Q: What does DFT-PBEsol give for Hf2N2O (I4/mmm)?
A: The static dielectric constant is 12.9.